Simulation summary

crystal; symmetry; case; theory; remark; result
Pd2NiCd; Pmm2; FM spin arrangement; LDA; doubtful; "near-Fermi-level density of states (DOS, window half-width ≈ 0.4 eV) 0.941 states/eV per atom; spin polarisation near the Fermi level -19.22 %"
HfSi; Cmcm; -; r2SCAN; -; near-Fermi-level density of states (DOS, window half-width ≈ 0.4 eV) 0.305 states/eV per atom